| compound | case | functional | remark | result |
|---|---|---|---|---|
| the reaction Ru(CH3C(CH)C(CH2)CH3)* → Ru* + CH3C(CH)C(CH2)CH3* on Ru(10-15) | - | RPBE//rev-vdW-DF2 | this method puts whole depositions too far uphill | ΔE of reaction with adsorbates at infinite separation 0.35 eV |
| surface reaction MoH2* + H* ⟶ MoH* + H2* on the Mo(321) slab | - | optB88-vdW//rev-vdW-DF2 | this method puts whole depositions too far uphill | ΔE of reaction with adsorbates at infinite separation 0.95 eV |
| reaction Rh(MeCp)* → Rh* + (MeCp)* on Rh(211) | - | RPBE//rev-vdW-DF2 | this method puts whole depositions too far uphill | ΔE of reaction with adsorbates at infinite separation 0.10 eV |
| H-covered Si(001)-2×1, strained by +3.0% in its plane | reaction H* + H* → H2(g) (recombinative desorption) at neighbouring atoms of two dimers in one row (Si-H and Si-H), 2.51 nm² cell | rev-vdW-DF2//r2SCAN+rVV10 | not checked against measurements | energy of reaction to the separated products 2.20 eV; ΔE(ads. products), pre-desorption reaction energy 2.14 eV; ΔE_des of the gaseous product 0.07 eV |
| bare wurtzite ZnO(10-10) | etch step HF(g) → F (on 1 Zn) + H (on 1 O) (HF splitting its H-F bond, starting over Zn and O), 1.34 nm² cell | rev-vdW-DF2//r2SCAN+rVV10 | not checked against measurements | reaction energy from separated reactants to product -1.38 eV |
| a-SiOₓ (x = 1.5, Si44O66 model) | reaction Si-O + H2O → Si-OH + H-O of one molecule with one Si-O bond, attack on Si bonded to 3 O and 1 Si, at one 1.65 Å bond chosen for a low-energy TS, the leaving O linking 2 Si at 121° | PBE0-D3(BJ) on r2SCAN+rVV10 geometries | the same calculation in r2SCAN+rVV10 missed its lab check on reaction energies; the glass is a bond-switching model | product-state energy with the free molecule plus empty glass as the zero of energy (negative = more stable) -0.17 eV |
| the reaction CH3CHCHCH2* → CH2CHCHCH2* + H* on Ir(111) | - | optB88-vdW//rev-vdW-DF2 | not checked against measurements | ΔE of reaction with adsorbates at infinite separation -0.15 eV |
| the reaction CH3CH2CH2CH2* → CH3CH2CH2CH* + H* on Si-terminated C54-TiSi2(111) | - | rev-vdW-DF2 | not checked against measurements | ΔE of reaction with adsorbates at infinite separation 0.34 eV |
| a-SiO2 with an OH site density of 4.1 sites/nm² | reaction [C2H3O2]* + MoCl5 → Cl* + [C2H3O2]MoCl4 at a full inhibitor layer of acetic acid (bound by AcOH + OH* → C2H3O2* + H2O; 3.4 per nm²), less one molecule per cell,, 1.45 nm² surface unit cell | rev-vdW-DF2//r2SCAN+rVV10 | not checked against measurements; one patch of a glass that a learned potential made; the slab has a lower form | energy of the adsorbed products relative to the separated reactants -0.74 eV; E(separated products) − E(separated reactants) -0.05 eV |
| bare Cu(111) | reaction C2H3O2* + NH3 → AcOH + NH2* at a full inhibitor layer of acetic acid (bound by AcOH → C2H3O2* + ½ H2; 6.7 per nm²), 1.48 nm² cell | rev-vdW-DF2//r2SCAN+rVV10 | r2SCAN+rVV10 missed its lab check on layers' densities and losses | overall reaction energy, separated reactants to separated products (annealed surface) 0.56 eV |
| the reaction CH2N* → HCN* + H* on N/Ti-terminated TiN(100) | - | optB88-vdW//rev-vdW-DF2 | not checked against measurements | ΔE of reaction with adsorbates at infinite separation 0.90 eV |
| reaction EtCpH* → (EtCp)* + H* on Ni/Si-terminated NiSi(111) | EtCpH: 1-ethylcyclopentadiene | optB88-vdW//rev-vdW-DF2 | not checked against measurements | ΔE of reaction with adsorbates at infinite separation -0.51 eV |
| a-Si3N4 with 4.3 NH2/nm² and 4.3 NH/nm² | reaction N-H* + Hf(OtBu)4 → N-Hf(OtBu)3* + tBuOH (Hf(OtBu)4 = tetrakis(tert-butoxo)hafnium), 2.33 nm² surface unit cell | ωB97M-V//r2SCAN+rVV10 | not checked against measurements; its edge-sharing tetrahedra may be unusually reactive; one patch of a glass that a learned potential made; the slab has a lower form | energy of the adsorbed products relative to the separated reactants -1.52 eV; E(separated products) − E(separated reactants) -0.72 eV; gaseous product desorption energy 0.80 eV |
| elementary step cyclo[C(CHCH3)CHCHCHCH]* ⟶ cyclo[C(CHCH2)CHCHCHCH]* + H* on the Ru/Si-terminated (110) facet of RuSi in the CsCl structure | - | rev-vdW-DF2 | not checked against measurements | ΔE of reaction with adsorbates at infinite separation 0.15 eV |
| the reaction ZrCl4* + Si* → ZrCl3* + SiCl* on Si-terminated ZrSi2(021) (axes c < a < b) | - | optB88-vdW//rev-vdW-DF2 | this method puts whole depositions too far uphill | ΔE of reaction with adsorbates at infinite separation -0.19 eV |
| a-Al2O3 with an OH site density of 7.2 sites/nm² | reaction [C4H12NSi]* + Mo(cht)(CO)3 → [C4H12NSi]Mo(cht)(CO)2* + CO (Mo(cht)(CO)3 = tricarbonyl(cycloheptatriene)molybdenum) at a full inhibitor layer of bis(dimethylamino)dimethylsilane (bound by SiMe2(NMe2)2 + H* → SiC4H12N* + C2H7N; 1.8 per nm²), 1.11 nm² surface unit cell | HSE06-D3(BJ)//r2SCAN+rVV10 | not checked against measurements; one patch of a glass that a learned potential made; the slab has a lower form | energy of the adsorbed products relative to the separated reactants 0.81 eV; E(separated products) − E(separated reactants) 1.01 eV |
| reaction Sc(CH3NC(CH3)NCH2)(Me-amd)* → Sc(Me-amd)* + CH3NC(CH3)NCH2* on Al/Sc-terminated Al3Sc(111) | Me-amd: N,N'-dimethylacetamidinate | rev-vdW-DF2 | this method puts whole depositions too far uphill | ΔE of reaction with adsorbates at infinite separation 0.49 eV |
| reaction NiCl(a) → Ni(a) + Cl(a) on NiAl(110) with a mixed Al/Ni termination | - | RPBE//rev-vdW-DF2 | this method puts whole depositions too far uphill | ΔE of reaction with adsorbates at infinite separation 0.51 eV |
| the reaction Hf(NH3)* → Hf(NH2)* + H* on Hf/N-terminated HfN(100) | - | rev-vdW-DF2 | this method puts whole depositions too far uphill; the program warned about an electronic state | ΔE of reaction with adsorbates at infinite separation -1.42 eV |
| bare W(110) slab | reaction Mo(CO)6 → Mo(CO)6* (between the inhibitors) at a full inhibitor layer of isopropanol (bound by iPrOH → C3H7O* + ½ H2; 4.0 per nm²), less one molecule per cell,, 1.48 nm² surface unit cell | optB88-vdW//r2SCAN+rVV10 | not checked against measurements; the inhibitors move aside, over an unknown barrier | energy of the adsorbed products relative to the separated reactants -3.61 eV |